{"formula": "C3H3N7S3", "sg": "P-1", "case": "at 1.5 GPa", "xc": "rVV10", "remark": "doubtful", "electron effective mass [m_e]": 0.99}